Calculated properties

The band of the antisymmetric Mo-Cl stretch of Cl bonded to Mo (mixed with the skeletal bend at Mo bonded to two Cl, N and two O; one mode per cell) at the reacting site after the step O-MoOCl3* + NH3 → O-MoOCl2(NH2)* + HCl (earlier: MoOCl4 binds at O-H and loses Cl as HCl) on alpha-cristobalite SiO₂ (101) surface carrying 4.9 × 10¹⁴ single silanols/cm² (1.6 nm² cell) was studied in r2SCAN+rVV10 (remark: the product may have lower forms; less sure, as it couples to atoms that were held), where its share of the named motion in the band equals 40 %. The band of the Mo-Cl stretch of Cl bonded to Mo (mixed with the skeletal bend at Hf bonded to N and six O; one mode per cell) at the reacting site after the step N-H* + MoO2Cl2 → N-MoO2Cl* + HCl on aminated m-HfO₂(001) carrying 3.8 μ2-NH₂ and 3.8 μ2-OH per nm² (1.1 nm² cell) was studied in r2SCAN+rVV10 (remark: the product may have lower forms; less sure, as it couples to atoms that were held), where its share of the named motion in the band equals 62 %. The band of the rock of CH3 bonded to N (mixed with the rock of CH3 bonded to C; the lower in wavenumber of 2 such; 6 modes per cell) at the reacting site after the step N-H* + Hf(NEtMe)4 → N-Hf(NEtMe)3* + HNEtMe on fully passivated Si(100)-2×1 with one NH₂ on each dimer atom along one side of the row and one H on each along the other (1.2 nm² cell) was studied in r2SCAN+rVV10 (remark: the product may have lower forms), where its share of the named motion in the band equals 57 %. Within r2SCAN+rVV10, the band of the umbrella of CH3 bonded to two Mo and Pt (mixed with the umbrella of CH3 bonded to Pt; 2 modes per cell) at the reacting site after the step Pt(MeCp)Me3 → Pt(MeCp)Me2* + Me* on Mo(110) with no preadsorbed species (1.1 nm² cell) (remark: other bonds also changed, which the equation doesn't show; the product may have lower forms) is found to have a share of the named motion in the band of 52 %.